* orthorhombic PbBa₂ (#62), hole transport: r2SCAN+SOC (remark: The undoped crystal's own electrons and holes change the coefficient by 10 μV/K or more up to 10¹⁸ per cm³ at 300 K, up to 10¹⁹ at 600 K and up to 10²⁰ at 900 K, and the second set's often at heavier doping and lower temperature too. Those values, of which some even have their sign reversed, hang on the gap, and on giving electrons and holes the same relaxation time. r2SCAN usually makes a gap too narrow. HSE06 gives these bands a gap of 0.28 eV) highest power factor over relaxation time (with a coefficient of at least 100 microvolt per K, 300 K) 3.8 ×10¹⁰ W/(m K² s)
* Li2PO2N (Cmc21), electrons: r2SCAN+SOC highest power factor over relaxation time (with a coefficient of at least 100 microvolt per K, 600 K) 8.7 ×10¹⁰ W/(m K² s), highest power factor over relaxation time (with a coefficient of at least 100 microvolt per K, 900 K) 19 ×10¹⁰ W/(m K² s)
* orthorhombic Bi₂Te₃ (#42), electron transport: HSE06+SOC highest power factor over relaxation time (with a coefficient of at least 100 microvolt per K, 900 K) 12 ×10¹⁰ W/(m K² s)
* rhombohedral AgAsO₃ (#148), electron transport: HSE06+SOC highest power factor over relaxation time (300 K) 2.3 ×10¹⁰ W/(m K² s), highest power factor over relaxation time (600 K) 6.3 ×10¹⁰ W/(m K² s), highest power factor over relaxation time (900 K) 11 ×10¹⁰ W/(m K² s)
* monoclinic Ga₂SrO₄ (#14), hole transport: HSE06 hybrid DFT (remark: The holes are so heavy that they may hop rather than move in bands, which the calculation assumes) highest power factor over relaxation time (300 K) 3.4 ×10¹⁰ W/(m K² s), highest power factor over relaxation time (600 K) 4.8 ×10¹⁰ W/(m K² s), highest power factor over relaxation time (900 K) 4.9 ×10¹⁰ W/(m K² s)
* tetragonal MgKP (#129), electron transport: r2SCAN+SOC highest power factor over relaxation time (with a coefficient of at least 100 microvolt per K, 300 K) 2.0 ×10¹⁰ W/(m K² s), highest power factor over relaxation time (with a coefficient of at least 100 microvolt per K, 600 K) 11 ×10¹⁰ W/(m K² s)
* BiAsTe3 (P21/m), electrons: HSE06+SOC highest power factor over relaxation time (300 K) 11 ×10¹⁰ W/(m K² s), highest power factor over relaxation time (600 K) 20 ×10¹⁰ W/(m K² s), highest power factor over relaxation time (900 K) 26 ×10¹⁰ W/(m K² s)
* zabuyelite (Li₂CO₃), hole transport: HSE06+SOC (remark: The holes are so heavy that they may hop rather than move in bands, which the calculation assumes) highest power factor over relaxation time (300 K) 21 ×10¹⁰ W/(m K² s), highest power factor over relaxation time (600 K) 23 ×10¹⁰ W/(m K² s), highest power factor over relaxation time (900 K) 21 ×10¹⁰ W/(m K² s)
* monoclinic Sn₂Cd₂AsP₃ (#5), hole transport: r2SCAN+SOC (remark: The undoped crystal's own electrons and holes change the coefficient by 10 μV/K or more up to 10¹⁸ per cm³ at 900 K, and the second set's often at heavier doping and lower temperature too. Those values hang on the gap, and on giving electrons and holes the same relaxation time. r2SCAN usually makes a gap too narrow. HSE06 gives these bands a gap of 0.99 eV) highest power factor over relaxation time (with a coefficient of at least 100 microvolt per K, 300 K) 9.5 ×10¹⁰ W/(m K² s)
* BaY2O4 (Cmcm), holes: r2SCAN+SOC highest power factor over relaxation time (300 K) 22 ×10¹⁰ W/(m K² s), highest power factor over relaxation time (600 K) 31 ×10¹⁰ W/(m K² s), highest power factor over relaxation time (900 K) 31 ×10¹⁰ W/(m K² s)
* Mg3(BO3)F3 (P63/m), electrons: HSE06+SOC highest power factor over relaxation time (300 K) 3.0 ×10¹⁰ W/(m K² s), highest power factor over relaxation time (600 K) 8.4 ×10¹⁰ W/(m K² s), highest power factor over relaxation time (900 K) 15 ×10¹⁰ W/(m K² s)
* orthorhombic TaAg₃Te₂Se₂ (#35), hole transport: HSE06+SOC highest power factor over relaxation time (300 K) 5.8 ×10¹⁰ W/(m K² s), highest power factor over relaxation time (600 K) 18 ×10¹⁰ W/(m K² s), highest power factor over relaxation time (900 K) 31 ×10¹⁰ W/(m K² s)
* Cu2BeSnS4 (I-42m), holes: r2SCAN+SOC (remark: The undoped crystal's own electrons and holes change the coefficient by 10 μV/K or more up to 10¹⁹ per cm³ at 600 K and up to 10²⁰ at 900 K, and the second set's often at heavier doping and lower temperature too. Those values, of which some even have their sign reversed, hang on the gap, and on giving electrons and holes the same relaxation time. r2SCAN usually makes a gap too narrow. HSE06 gives these bands a gap of 1.16 eV) highest power factor over relaxation time (300 K) 9.5 ×10¹⁰ W/(m K² s), highest power factor over relaxation time (600 K) 34 ×10¹⁰ W/(m K² s), highest power factor over relaxation time (900 K) 58 ×10¹⁰ W/(m K² s)
* CuAl2AsSe2 (I-4m2), electrons: r2SCAN+SOC highest power factor over relaxation time (with a coefficient of at least 100 microvolt per K, 300 K) 1.9 ×10¹⁰ W/(m K² s), highest power factor over relaxation time (with a coefficient of at least 100 microvolt per K, 600 K) 9.5 ×10¹⁰ W/(m K² s), highest power factor over relaxation time (with a coefficient of at least 100 microvolt per K, 900 K) 36 ×10¹⁰ W/(m K² s)
* rock-salt NaCl (Fm-3m), electrons: r2SCAN+SOC highest power factor over relaxation time (300 K) 2.7 ×10¹⁰ W/(m K² s), highest power factor over relaxation time (600 K) 7.4 ×10¹⁰ W/(m K² s), highest power factor over relaxation time (900 K) 13 ×10¹⁰ W/(m K² s)
* scheelite-type ReAgO₄, hole transport: r2SCAN+SOC (remark: The holes are so heavy that they may hop rather than move in bands, which the calculation assumes) highest power factor over relaxation time (300 K) 19 ×10¹⁰ W/(m K² s), highest power factor over relaxation time (600 K) 18 ×10¹⁰ W/(m K² s), highest power factor over relaxation time (900 K) 17 ×10¹⁰ W/(m K² s)